* Al2GaN3 in P-3m1, No. 164, (11-20)-oriented surface, film thickness 7.3 Å: r2SCAN meta-GGA ionization potential 4.71 eV
* Al6Sb2PAs3 in P31m, No. 157: DFT (PBEsol) bulk modulus 67 GPa
* MnS in R-3m, No. 166, Mn-site Cd, 1 of 14 replaced: LDA (VWN) net spin moment of the cell 5 μB, largest spin moment on one atom 4.123 μB
* InScN2 in P4/mmm, No. 123: r2SCAN+rVV10 computed band gap 1.04 eV